LDA predicts that CrSn2 (P6422) has a net magnetic moment of 0.7 μB per atom.

PBE gives the (101) face of L10 NiFe (film 16.5 angstroms in thickness) a net magnetic moment of 1.7 μB per atom.

LDA predicts that MnCoGe2 (C2/m) has a net magnetic moment of 0.1 μB per atom.

BLYP gives the (010) face of Na2MnCl4 (Pbam) (film 17.6 angstroms in thickness) a net magnetic moment of 0.7 μB per atom.

PBE+U predicts that the (10-10) face of CoF3 (R-3c) (film 4.4 angstroms in thickness) (remark: not the ground state) has a net magnetic moment of 1.0 μB per atom.

HSE06 gives CrF2 (P21/c) a net magnetic moment of 1.3 μB per atom.

PBEsol gives the (100) face of CoCdAs (P4/nmm) (film 4.0 angstroms in thickness) a net magnetic moment of 0.3 μB per atom.

PBE gives PdNi (R-3m) a net magnetic moment of 0.5 μB per atom.

r²SCAN predicts that Ti3Cr2N5 (C2/m) has a net magnetic moment of 0.4 μB per atom.

LDA gives a sheet of MnBiInTe4 (R3m) (2 layers) a net magnetic moment of 0.7 μB per atom.

PBEsol predicts that a (111) film of CuNi3 (about 8 Å thick) has a net magnetic moment of 0.4 μB per atom.

PBE gives a (0001) thin film of Co (approximately 14 Å thick, with Ni on the outermost Co sites) a net magnetic moment of 1.3 μB per atom.